[rev-vdW-DF2] α-cristobalite SiO2(101) surface with 4.9 single silanol groups per nm², band of the twist of CH2 bonded to two C (mixed with the bend of CH bonded to two C and Ir; wag of CH2 bonded to two C; 5 modes per cell) at the reacting site after the step O-H* + Ir(EtCp)(cod) → O-Ir(cod)* + EtCpH (cod = 1,5-cyclooctadiene), 1.6 nm² cell (remark: such values missed their lab check in r2SCAN+rVV10; the product may have lower forms): harmonic freq. (intensity-weighted avg.) = 1174 cm⁻¹